Calculated properties

Calculations on an O atom (in C4H10GaO3; bonded to O and C) of the adsorbed product of the step O-GaEt2* + O3 → O-GaEt(OOOEt)* (earlier: GaEt3 binds at O-H and loses Et as C2H6) on α-cristobalite SiO2(101) with 4.9 single silanols per nm² (coverage 0.61 per nm²) with r2SCAN ΔSCF on r2SCAN+rVV10 geometries (remark: its lab check passed, but had no case like this; the product may have lower forms) yield an O 1s core ionization energy (relative to the vacuum level of the surface with no adsorbate, calibrated using one experimental peak) of 538.69 eV, an oxygen 1s core-electron binding energy shift (ΔCEBE) from the same level in the substrate of 0.72 eV, an O 1s BE shift from the substrate line (initial-state part only) of 1.15 eV and a final-state contribution to the O 1s core-level shift relative to the substrate peak of -0.43 eV. With r2SCAN+rVV10, we obtain for a surface O atom (bonded to H, and to Si of the adsorbate; donating an H bond to O; 0.6 Å above the adsorbate-free surface's top heavy atom) beside reacted SiCl2 (turned into Cl2HOSi (with OH from the slab, on Si)) on OH/H-terminated Si(100)-(2×1) (one of each per dimer, all OH on the same side of the dimer row) (coverage = 0.85/nm2) (remark: the surface is metastable, as it has a lower form; other products may be lower) an interatomic distance between bonded O and H atoms of 0.98 Å, an oxygen–silicon bond distance to the adsorbate of 1.62 Å and a r(H···O) as hydrogen-bond donor of 1.77 Å. With LAK on r2SCAN geometries, we obtain for a Zn atom (bonded to 4 O at 1.92 to 2.04 Å) in amorphous 1:3:6 indium-gallium-zinc oxide (melt-quench model no. 5, without defects) (remark: such values missed their lab check; a learned potential made the glass) a ⁶⁷Zn NMR quadrupolar coupling parameter C_Q of 22.1 MHz. Calculations on Au on Si's site in 3C-SiC [F-43m] (in its lowest form at each charge) with r2SCAN meta-GGA (remark: the spin is unsure; not checked against measurements) yield a lowest eigenvalue of the elastic dipole tensor in charge state -1, with the Fermi level at the VBM (positive for lattice expansion) of 10.2 eV, an intermediate principal component of the defect elastic dipole in charge state -1, Fermi energy at the valence-band maximum, positive for a defect that expands the host of 10.9 eV and a highest principal component of the elastic dipole tensor, P_max (charge state -1, Fermi level at the valence band maximum, positive for expansion of the host) of 18.4 eV. Calculations on the reaction HfNF3* → HfNF2* + F* on Hf/N-terminated HfN(100) with r2SCAN+rVV10//rev-vdW-DF2 (remark: this method puts whole depositions too far uphill) yield a reaction energy at infinite separation of the adsorbed species of 0.71 eV. Calculations on the reaction Ru(acac)2(CO)2* → Ru(acac)2(CO)* + CO* on Ru(0001) precovered with 23.9 B per nm² (1.59 nm² cell, acac: acetylacetonate) with rev-vdW-DF2 (remark: this method missed its lab check on clean surfaces' barriers; the surface itself rearranges; the barrier may be too high, as the path starts above the reactants' lowest state; the saddle has no imaginary mode on a rigid slab; the search may have missed a lower arrangement of the layer) yield a forward activation barrier from the adsorbed reactant of 1.10 eV. Calculations on a Si vacancy near the interface between SiO2 and relaxed Si0.5Ge0.5(001) (0.8 Å into the Si0.5Ge0.5 from interface 2, at a site bonded to 1 Ge + 2 O + 1 Si) with r2SCAN meta-GGA (remark: one site in one model; the defect moves or rebonds away from this site; the same calculation in HSE06 missed its lab check) yield a spacing of the (q/q−1) and (q+1/q) charge transition levels, U_eff = ε(q/q−1) − ε(q+1/q), at q = -1 of 0.42 eV. Calculations on an isolated Ta adatom on strained Mo(110) (in-plane ε_xx = ε_yy = −1.5%) with DFT (PBEsol) (remark: the same calculation in r2SCAN+rVV10 missed its lab check on metal adatoms) yield an E_ads (vs. isolated atom, negative = bound) of -7.641 eV. Calculations on the reaction Mo((CH3)3CN)2(N(CH3)2)2* + H* → Mo((CH3)3CN)2(N(CH3)2)* + HN(CH3)2* on Si-terminated Mo3Si(110) with harmonic transition-state theory on optB88-vdW//rev-vdW-DF2 (remark: the same calculation in rev-vdW-DF2 missed its lab check on barriers; a lower path, on which other bonds change too, may exist) yield a log₁₀(k_1/s⁻¹), forward step, per site with θ = 1 for each adsorbed reactant, T = 200 °C of 1.0, a log₁₀(k_1/s⁻¹), forward step, per site with θ = 1 for each adsorbed reactant, T = 300 °C of 3.3 and a log₁₀(k_1/s⁻¹), forward step, per site with θ = 1 for each adsorbed reactant, T = 400 °C of 5.0. Calculations on an O atom (bonded to 4 Zn at 1.90 to 2.10 Å) in amorphous 2:1:3 indium-gallium-zinc oxide (melt-quench model no. 4, without defects) with LAK on r2SCAN geometries (remark: such values missed their lab check; a learned potential made the glass) yield a NQCC C_Q for ¹⁷O of 3.95 MHz. With r2SCAN meta-GGA, we obtain for a C dangling bond (backed by three Si, a C adatom over a second-layer C) with added NH2 near the interface of SiO2 on the polar faces of 4H-SiC (0.4 Å into the amorphous SiO2 from interface 1, the Si face, (0001), of 4H-SiC against SiO2) (remark: one site in one model; a lower structure may be missing; the passivant also bonds to other atoms; the defect moves or rebonds away from this site; its depth differs with its charge; the same calculation in HSE06 missed its lab check) a position of the +1/0 charge transition level relative to the valence-band maximum of 4H-SiC of 1.45 eV. Calculations on Sr on Al's site in wurtzite AlN [P63mc] (charge 0, spin 1/2, about Cs symmetry) with DD-PBE0 on HSE06 geometries yield a total net spin on aluminum atoms of 0.00 electrons, a total net spin on nitrogen atoms of 0.95 electrons and a total net spin on strontium atoms of 0.05 electrons. Calculations on the reaction 1/2 [RhCl(CO)2]2(g) + 1/6 B2H6(g) → Rh(s) + 1/3 BCl3(g) + 2 CO(g) + 1/2 H2(g) with r2SCAN+rVV10//rev-vdW-DF2 (remark: this method missed its lab check, putting depositions too far uphill) yield a reaction Gibbs energy at 200 °C with all gaseous species at partial pressures of 1 bar of -0.20 eV and a reaction Gibbs energy at 300 °C with all gaseous species at partial pressures of 1 bar of -0.49 eV. Calculations on a surface Ti atom (bonded to 5 O, and to O of the adsorbate; 1.6 Å below the adsorbate-free surface's top heavy atom; one of 3 alike) beside intact adsorbed Hf(OMe)4 on hydroxylated anatase TiO2 (001) facet with 4.7 singly coordinated OH groups per nm² (coverage = 0.78/nm2) with HSE06 ΔSCF on r2SCAN+rVV10 geometries (remark: its lab check passed, but had no case like this; the real surface's full reconstruction is left out; less sure for a transition metal in a compound) yield a titanium 2p3/2 core-electron binding energy shift (ΔCEBE) from the same level in the substrate of -0.10 eV. Calculations on a Si vacancy with added H near the interface of SiO2 on Si(001) (model 2) (2.7 Å deep in Si, measured from interface 1) with r2SCAN meta-GGA (remark: one site in one model; this method missed its lab check) yield a Si-H bond length, charge state -1 of 1.502 Å, a harmonic wavenumber of the Si-H stretching vibration for charge state -1 of 2082 1/cm, a fundamental Si-H stretch frequency (anharmonic), charge state -1 of 1991 1/cm, a harmonic ν(Si-D) at q = -1 of 1498 1/cm and an anharmonic Si–D stretching-mode wavenumber (q = -1) of 1451 1/cm. With r2SCAN meta-GGA, we obtain for vacancy-mediated Ir diffusion in titanium silicocarbide [P63/mmc] (Si-site substitutional–vacancy pair, vacancy also on the Si site) (remark: this method missed its lab check) an activation energy of diffusion at a fixed vacancy concentration of 0.63 eV. Calculations on Se_O in monoclinic gallium(III) oxide (O site type: 3 × Ga at mean 1.91 Å, spin polarization 1 μB at q = +1 and 0 μB at q = 0) with r2SCAN meta-GGA (remark: one charge is never the lowest (negative U)) yield a mass-weighted lattice relaxation ΔQ between the +1 and 0 charge states of 2.82 amu^½ Å and a largest atomic displacement between the +1 and 0 charge states of 0.20 Å. Calculations on a wurtzite-phase Al0.67Sc0.33N(0001) layer between two molybdenum (110) contacts held at the same potential (8 cation planes thick, ordered alloy with zigzag chains of the rarer cation, bcc Mo strained to fit the film, abrupt single-domain model, with Ta in place of the metal of the electrode's first plane at its top interface, polarized toward the top interface, planes counted from the interface that the polarization points away from) with r2SCAN+rVV10 (remark: not checked against measurements) yield an out-of-plane polar cation–anion displacement in cation layer 7 of 0.51 Å and an out-of-plane polar cation–anion displacement in cation layer 8 of 0.55 Å. Calculations on a Zn atom (bonded to 4 O; 3.88 Å from the defect) at interstitial H (charge -1; as H on metal; nearest metals Zn at 1.6 Å, Zn at 1.8 Å, Ga at 3.2 Å, Ga at 3.4 Å and Zn at 3.5 Å) in gallium zinc oxide (amorphous, 1 Ga per 2 Zn) with r2SCAN meta-GGA (remark: not checked against measurements; a learned potential made the glass; usually not the lowest form at this charge; includes a lasting rearrangement of the glass; without the cell's charged background, about 0.2 eV higher per unit of positive charge; with the core hole its sign may differ) yield an initial-state Zn 1s binding energy relative to the average for zinc in the defect-free film of -0.10 eV and an initial-state contribution to the Zn 1s binding energy shift, referenced to the same atom with no defect present of -0.11 eV. Calculations on the gas-phase dissociation AsMe2Ph → AsMe2 + Ph with CCSD(T)//ωB97X-D3(BJ) (remark: not checked against measurements) yield a D_0 of 3.27 eV. With DFT (PBEsol), we obtain for cubic rocksalt (B1) GaN with calcium and tin substituting 12.5% and 12.5% of the cations, respectively (zero stress, one Ga36Ca6Sn6N48 special quasirandom structure (SQS)) (remark: not checked against measurements) a unit-cell parameter a of 4.436 Å. Calculations on RuCl2(CO)3* dissociation to RuCl2(CO)2* and CO* on the Al-terminated RuAl(100) surface at a precoverage of 13.0 H nm⁻² (1.07 nm² of surface per periodic cell) with harmonic transition-state theory on r2SCAN+rVV10//rev-vdW-DF2 (remark: the same calculation in rev-vdW-DF2 missed its lab check on clean surfaces' barriers; the barrier may be too high, as the path starts above the reactants' lowest state; the layer rearranges into a higher form than its reference, and a lower one may exist; any barrier to entering the layer is left out; may be too fast, as any rise to the separated fragments isn't counted) yield a log10(reaction probability per collision from the gas) at 300 °C, site blocking by the layer ignored of 0.0. With DFT-LDA, we obtain for barium and niobium co-doped HfO2, monoclinic P21/c polymorph, 6.25% and 12.5% of cation sites respectively (zero stress, one Hf26Nb4Ba2O64 special quasirandom structure (SQS)) (remark: not checked against measurements) a shortest lattice parameter of the pseudocubic cell of 5.097 Å, a pseudocubic lattice parameter b_pc, with a_pc ≤ b_pc ≤ c_pc of 5.166 Å and a pseudocubic long-axis length of 5.225 Å. Calculations on a ferroelectric Pca2_1 ZrO2(001) film sandwiched between Mo-terminated MoN(0001) electrodes under short-circuit conditions (film: 8 cation layers, single domain, electrodes: NiAs-type MoN strained to film, interfaces: abrupt, polarization reference: cubic fluorite) with r2SCAN+rVV10 (remark: not checked against measurements; the electrode is strained by up to 7.6%) yield an out-of-plane electric field E_film (negative if opposed to the polarization P) of 5.2 MV/cm. Calculations on an O atom (bonded to 1 In, 1 Ga and 2 Zn; 3.23 Å from the defect) at an O vacancy holding one H (charge -1; as H on metal; the missing O was bonded to 1 In and 2 Zn; nearest metals Zn at 1.7 Å, Zn at 1.9 Å, In at 2.3 Å, Ga at 3.3 Å and Ga at 3.7 Å) in amorphous In-Ga-Zn oxide (In:Ga:Zn = 1:2:1) with r2SCAN meta-GGA (remark: such values missed their lab check; a learned potential made the glass; metals trap two of the electrons, and in HSE06 such forms are almost never as stable as charge +1) yield a NQCC C_Q for ¹⁷O of -0.85 MHz and an asymmetry parameter of the nuclear quadrupole interaction of 0.55. Calculations on In_Co in cobalt disilicide [Fm-3m] (chemical-potential range limited by precipitation of the pure elements or by vacancies forming spontaneously, without other compounds as competing phases) with r2SCAN meta-GGA (remark: not checked against measurements) yield a solution energy of In under Co-rich conditions, relative to bulk In of 3.97 eV and a solution energy of In under Si-rich conditions, relative to bulk In of 2.74 eV. With r2SCAN molecular dynamics, we obtain for the recoil ejection of OH from the surface of hydroxylated MgO(111), with 13.1 bridging OH per nm² (one run with OH recoiling as a unit at an initial 6.9 eV along the outward normal, bound to the surface by 3 O–Mg bonds, its O starting 0.96 Å below the uppermost atom, 0.91 nm² supercell at 0 K) (remark: the fragment may still share charge with the slab where its flight was stopped) a normal kinetic energy of OH at 6.21 fs of 6.04 eV, a normal kinetic energy of OH at 13.02 fs of 4.81 eV, a normal kinetic energy of OH at 19.26 fs of 4.10 eV, a normal kinetic energy of OH at 27.44 fs of 3.43 eV, a normal kinetic energy of OH at 36.31 fs of 2.82 eV and a normal kinetic energy of OH at 45.31 fs of 2.42 eV. Calculations on the gas-phase ligand exchange PtH(CH3)(cod) + SiH4 → PtH2(cod) + SiH3CH3 (cod: 1,5-cyclooctadiene) with r2SCAN-D4//ωB97X-D3(BJ) (remark: not checked against measurements) yield a relative enthalpy ΔH of the singlet TS in step 1 of 2 at 298 K (separated reactants as zero) of 40.5 kJ/mol. Calculations on ruthenium monosilicide [Pm-3m] (uniaxial tension along [111] superimposed on a constant hydrostatic pressure of 4 GPa, other stress components relaxed, stress and strain relative to the hydrostatic state) with r2SCAN meta-GGA (remark: past the first instability in r2SCAN) yield a minimum acoustic wave modulus ρv_min² (10% strain in tension) of 66.1 GPa and a minimum acoustic wave modulus ρv_min² (17.5% strain in tension) of 27.1 GPa. Calculations on wurtzite ZnO with Zr on 2.08% of the cation sites and compensating vacancies on 2.08% of the cation sites (stress-free, one quasi-random Zn46ZrO48 cell, single domain) with HSE06 hybrid DFT (remark: the same calculation in r2SCAN+rVV10 missed its lab check) yield a d33 of 11.1 pm/V, a d31 of -5.2 pm/V, a d15 of -9.4 pm/V and an effective thin-film piezoelectric constant d33,f, clamped in plane, along c of 5.93 pm/V. With DD-PBE0, we obtain for substitutional Cl on the O site in amorphous Ga-Zn-O (Ga:Zn = 1:1) (E_F at the CBM, chemical potentials referenced to ½Cl2 and ½O2) (remark: a learned potential made the glass; not checked against measurements; some of its traps are shallow in r2SCAN, and may ionise in a larger cell) a site-to-site standard deviation of the formation energy in charge state -1 of 0.44 eV. With rev-vdW-DF2, we obtain for the reaction TiCpCl* → TiCl* + (Cp)* on Si/Ti-terminated C54-TiSi2(131) (axes a < b < c) (remark: this method missed its lab check; the saddle has no imaginary mode on a rigid slab; the surface itself rearranges; DFT didn't follow the whole path) a forward activation barrier from the adsorbed reactant of 1.36 eV.